Calculated properties

| Crystal | Case | Functional | Remark | ¹⁷O quadrupolar coupling constant C_Q [MHz] | η (EFG) |
|---|---|---|---|---|---|
| low-density a-InGaZnO4 (ρ = 5.53 g/cm³) | O atom (bonded to 1 In, 1 Ga and 1 Zn; 3.98 Å from the defect) at interstitial H (charge +1; as a hydroxyl; nearest metals Zn at 2.5 Å, In at 2.6 Å, Zn at 2.6 Å, Ga at 2.7 Å and Zn at 2.9 Å) | r²SCAN | such values missed their lab check; a learned potential made the glass; the structure isn't a minimum in HSE06; includes a lasting rearrangement of the glass | 4.69 | 0.79 |